Fe4As4TeSe3 (P1) was studied in hybrid DFT (HSE06), where its computed E_gap equals 1.75 eV.
Within DFT (PBEsol), the neutral point defect Hg_Te in Hg2CdSeTe2 (I-4m2) (pure-element reservoirs, 30-atom supercell) is found to have a formation energy of 1.64 eV.
Within r²SCAN+SOC, La substituting for Hf (15-fold site) in Hf5Si3 (P-31m) (1 in 30) is found to have a DOS within ~0.4 eV of EF of 0.478 states/eV per atom.
Within hybrid DFT (HSE06), Hg2ZnMgSTe3 (Amm2) is found to have a me* of 0.09 m0.
Within DFT (PBEsol), the (001) surface of LiYF4 (I41/a) (10.7 Å film) is found to have a γ_surf of 0.71 J/m2.
The point defect F_O (site 2 of 3) in InAgSe2O8 (C2/m) (1-in-32 replacement) was studied in DFT (PBEsol), where its net spin magnetic moment per cell equals 0.997 μB and its largest local spin magnetic moment μ_spin equals 0.318 μB.
The point defect Zr_Hf in AuNbHf (P4/nmm) (1-in-8 replacement) was studied in DFT (r2SCAN), where its DOS within ~0.4 eV of EF equals 0.742 states/eV per atom.
In substituting for Pt in Li2PtH6 (Fm-3m) (1 in 8) was studied in BEEF-vdW (remark: doubtful: it includes the strain energy of another functional's geometry), where its substitution energy equals 5.83 eV.
PbK2SSe (P21/m) was studied in DFT (r2SCAN), where its computed minimum direct band gap equals 1.679 eV.
Within DFT (PBEsol), a neutral C vacancy (site 5 of 5) in Si7C5 (Pm) (24-atom cell, C-rich) is found to have a formation energy of 1.10 eV.
Al4AuCaGe2 (R-3m) was studied in DFT (r2SCAN), where its DOS within ~0.4 eV of EF equals 0.178 states/eV per atom.
Within DFT (PBEsol), the (0001) surface of NiCo2V (R-3m) (t_film = 12.0 Å) (remark: doubtful) is found to have a γ_surf of 3.15 J/m2.
The (110) surface of AgPt4 (C2/m) (t_film = 7.8 Å) was studied in DFT (r2SCAN), where its E_vac − EF equals 5.23 eV.
CuCN2 (Cmcm) was studied in DFT (r2SCAN) (remark: doubtful), where its DOS within ~0.4 eV of EF equals 0.307 states/eV per atom.
The (100) surface of Pb5SSe2Te2 (I4mm) (9.3 Å film) was studied in DFT (r2SCAN), where its electron affinity (EA) equals 3.63 eV.
As substituting for S in MoSCl3 (P-1) (1 in 8) was studied in r²SCAN+D3(BJ), where its cell parameter a equals 6.432 Å, its lattice parameter b equals 8.743 Å, its c-axis lattice parameter equals 9.563 Å, its average distance from the dopant site to its nearest neighbor equals 2.197 Å and its volume change per atom equals 0.796 %.
Within DFT (PBEsol), the point defect In_Hg in HgMnTe2 (R-3m) (1-in-7 replacement) is found to have a cell parameter a of 3.851 Å, a c-axis lattice parameter of 23.23 Å, an average distance from the impurity site to the 6 nearest atoms of 3.239 Å and a volume change per atom of 0.682 %.
Within HISS, NiPd2Te2 (Ibam) is found to have a DOS within ~0.2 eV of EF of 0.457 states/eV per atom.
Within rev-vdW-DF2, TeSePtS6 (Cm) (remark: doubtful: it relaxed to a cell whose proportions differ from the given one's by over 8%) is found to have a me* of 0.35 m0.
Within DFT (PBEsol), the (110) surface of RuNaRb2F6 (Fm-3m) (t_film = 6.0 Å) is found to have a total magnetic moment per atom of 0.10 μB/atom.
Within r²SCAN+SOC, the (110) surface of W2Ti2C3 (C2/m) (t_film = 8.7 Å) (remark: doubtful: it includes the strain energy of another functional's geometry) is found to have a γ_surf of 3.09 J/m2.
The (11-20) surface of ScKSe2 (R-3m) (t_film = 3.9 Å) was studied in DFT-LDA (remark: doubtful: it includes the strain energy of another functional's geometry), where its γ_surf equals 0.47 J/m2.
Within PET-OMat-S (machine-learned potential), RbKCd2P2 (P-3m1) is found to have a mean atomic volume of 30.1 A^3/atom.
A neutral S vacancy (site 1 of 3) in Pd2SeS3 (P21) (24-atom cell) was studied in rev-vdW-DF2, where its computed E_LUMO − E_HOMO equals 0.099 eV.